SrCd3S4 (P4/mmm, No. 123), same cell size and shape as SrCa3S4 by LC-ωPBE => calculated smallest direct gap 6.341 eV
SrBi2O4 (C2/m), -0.75% biaxial strain in the (100) plane by HSE06+D3(BJ) => calculated smallest direct gap 3.839 eV, ΔE vs. the undeformed cell 0.615 meV atom⁻¹, average of the two in-plane principal stresses (tension taken as positive) -0.786 GPa
LuScInF7 (Amm2, No. 38) by HSE06 => calculated smallest direct gap 5.564 eV
Ga2GeS (I-42d) by HSE06 => calculated smallest direct gap 1.567 eV
KHI2 (C2/c) by TASK => calculated smallest direct gap 5.327 eV
ordered Cd0.5Hg0.25Zn0.25Se (R3m, No. 160) by LDA (remark: doubtful: the gap is so narrow that the bands may be crossed or inverted) => calculated smallest direct gap 0.107 eV
strontium hexafluoroplumbate (R-3, No. 148), under +2.25% shear between [1-100] and [11-20] by r2SCAN+rVV10 => calculated smallest direct gap 4.593 eV
Al3PSb2 (Imm2, No. 44), (001) in-plane biaxial strain of +4.5%, no out-of-plane cell relaxation by HLE17 => calculated smallest direct gap 1.171 eV
calcium metavanadate (C2/m, No. 12) by HSE06 => calculated smallest direct gap 4.537 eV
lanthanum yttrium oxide (P-3m1, No. 164), under an applied pressure of 7.5 GPa by HSE06 => calculated smallest direct gap 5.479 eV
AgP2 (P21/c), -1% biaxial strain in the (100) plane by evGW0@r2SCAN => calculated smallest direct gap 1.131 eV
barium aluminum tantalate (Pmmm, No. 47), same cell size and shape as Pb2AlTaO6 by HSE06 => calculated smallest direct gap 2.507 eV
double perovskite Cs2NaLuBr6 by HSE06 => calculated smallest direct gap 5.556 eV
B3P2Sb (Imm2, No. 44), under uniaxial strain of +2.4% in the [100] direction by HSE06 => calculated smallest direct gap 1.503 eV
wurtzite-derived Mg2PN3, -1% equibiaxial strain in (100) by DD-r2SCANH => calculated smallest direct gap 6.858 eV
LiYTe2 (I41/amd) by r2SCAN => calculated smallest direct gap 1.300 eV